Simulation summary

[r²SCAN] antipolar Pbca Hf₀.₅Zr₀.₅O₂ co-doped with 6.25% Ta on the cation sublattice and 3.12% N on the anion sublattice, stress-free, one quasi-random Hf15Zr15Ta2O62N2 cell (remark: not checked against measurements): shortest pseudocubic lattice parameter = 5.018 Å, intermediate pseudocubic lattice constant = 5.078 Å, longest pseudocubic lattice constant = 5.240 Å
[r²SCAN] monoclinic (P21/c) ZrO2 with N on 3.12% of the anion sites and compensating vacancies on 1.56% of the O sites, clamped to the polar phase's (111) plane at -2% biaxial strain, in its own lowest orientation, Zr32O61N2 cell (remark: not checked against measurements; the monoclinic phase is strongly distorted): shortest pseudocubic lattice parameter = 5.086 Å, intermediate pseudocubic lattice constant = 5.179 Å, longest pseudocubic lattice constant = 5.372 Å
[r²SCAN] O-deficient, Ba-doped monoclinic Hf₀.₅Zr₀.₅O₂ (P21/c), 3.12% of cation sites holding Ba and 1.56% of O sites empty for charge neutrality, clamped to the polar phase's (111) plane at -1% biaxial strain, in its own lowest orientation, one quasi-random Zr16Hf15BaO63 cell (remark: not checked against measurements; the monoclinic phase is strongly distorted): shortest pseudocubic lattice parameter = 5.094 Å, intermediate pseudocubic lattice constant = 5.182 Å, longest pseudocubic lattice constant = 5.416 Å
[r²SCAN] non-polar orthorhombic (Pbcn) HfO2 with La on 3.12% of the cation sites and F on 1.56% of the anion sites, stress-free, one quasi-random Hf31LaO63F cell (remark: not checked against measurements): shortest pseudocubic lattice parameter = 4.932 Å, intermediate pseudocubic lattice constant = 5.238 Å, longest pseudocubic lattice constant = 5.752 Å